First-principles data

crystal; space group; system; theory; closest F-Nb contact [Å]; F–vacancy distance (vacancy on the nearest ideal N site) [Å]
Nb2N; P-31m; one F atom captured by the N monovacancy, energetically most favorable N site, F adjacent to 6 Nb; r2SCAN meta-GGA; 2.30; 0.00